| crystal | case | method | remark | transition level above valence band of 3C-SiC (+1/0) [eV] |
|---|---|---|---|---|
| dangling bond on Si bonded to two C and one O, near the interface between SiO2 and the underlying 3C-SiC(001) | 0.8 Å into the 3C-SiC from interface 1 | HISS | one site in one model; the same calculation in HSE06 failed its lab check | 2.00 |